Calculated properties

Y2TiIn2 (Immm) (at the lattice parameters of Y2ScIn2) was studied in DFT (LDA), where its calculated VBM–CBM gap equals 0.0 eV.
Within DFT-HSE06, In5PAs3Sb (Imm2) is found to have a calculated VBM–CBM gap of 0.3 eV.
Within DFT-r2SCAN, MgHf4InN2 (P-6m2) is found to have a calculated VBM–CBM gap of 0.0 eV.
Within GW (G0W0 from PBEsol), tetragonal perovskite SrHfO3 is found to have a calculated VBM–CBM gap of 5.9 eV. In the lab, SrHfO3 (cubic perovskite, Pm-3m) shows a band gap of 6.1 eV.